Calculated properties

| Formula | Space group | Theory | Result |
|---|---|---|---|
| Li2Fe2Os2O9 | P-3c1 | r2SCAN | maximum local magnetic moment 3.72 Bohr magnetons; J_s 0.92 T |
| Na3CrO4 | Pmn2_1 | r²SCAN+U | E_f -1.96 eV/atom |